DFT results

| crystal | system | theory | remark | result |
|---|---|---|---|---|
| M-phase (P21/c) ZrO2 (110) film with 8 layers of metal ions and vacuum on both sides | NH substituted for O on both faces, 3 per face per 39 Å² cell | r2SCAN+rVV10 | not checked against measurements; sensitive to the arrangement of H; the k-mesh can miss a band edge | Eea relative to the bulk conduction-band edge (mean of both sides) 1.28 eV |
| free-standing HfO2 slab (parent phase: polar orthorhombic Pca21, orientation: (101), cation layers: 8) | spontaneous polarization along c, positive termination gains 1 Cl⁻ and negative termination gains 1 H⁺, both per 36 Å² | HSE06 on r2SCAN+rVV10 geometries | not checked against measurements; sensitive to the arrangement of H; the k-mesh can miss a band edge | electron affinity from the bulk CBM at the positive polar surface 2.19 eV; EA (bulk band edge, negative polar face) 0.69 eV |